DFT results

Compound; Space group; Method; V/N [A^3/atom]
Mg4AuIn2; No. 139; r²SCAN; 22.2